Si(100)-(2×1), with one H on each dimer atom, after adding 5.1 HF per nm², one impact of a neutral 25 eV Ar atom, incident along the normal, aimed at a point 0.1 Å from the highest Si atom, on a line that passes 1.17 Å from H 1.0 Å above the top and 1.29 Å from H 0.5 Å above the top, slab at 0 K by r²SCAN molecular dynamics (remark: one trajectory, not a mean) => final Ek(remaining atoms) at t = 406 fs 7.37 eV, ΔE_pot(t_end = 406 fs) 10.89 eV, final energy loss to the surrounding solid through damping after 406 fs 6.62 eV
Ru (space group No. 194), atomic Br_ads on the (0001) face, (01-19) vicinal, no reconstruction, step B (close-packed, triangular microfacet), alternating A/B steps, average terrace width 10.5 Å, Br* in a mid-terrace hcp hollow, CN = 3 (terrace Ru), 1 Br/8.1 Å of step by PBEsol => Δz above the unrelaxed top layer of the terrace 1.97 angstrom, shortest Br-Ru interatomic distance 2.54 angstrom